DFT results

Compound  Symmetry  System  Functional  Mean electron mass [m_e]
Sb2SeS2  -  two-dimensional structure  PBEsol+D3(BJ)  0.21
ZnInPS  R3m  -  N12  0.15